r2SCAN gives NiCu₅Zn₂ (space group P4/mmm, #123) a bulk modulus of 157 GPa. r2SCAN gives Ti₂VCo (space group P4/mmm, #123) a bulk modulus of 128 GPa. r2SCAN gives Nd₂Ir₃Ge₅ (space group Ibam, #72) a bulk modulus of 148 GPa. r2SCAN+rVV10 gives Sr₄P₃ (space group I4̄3d, #220) a bulk modulus of 45 GPa. r2SCAN predicts that Ba₇Ir₁₂B₁₂ (space group R3̄m, #166) has a bulk modulus of 116 GPa. r2SCAN+U predicts that Zn2MnSiO4(OH)2 (space group P21/c) has a bulk modulus of 85 GPa. r2SCAN+rVV10 gives NaLiPuCl₆ (space group P3̄1c, #163) a bulk modulus of 22 GPa. r2SCAN gives SrZn₂N₂ (space group C2/m, #12) a bulk modulus of 118 GPa.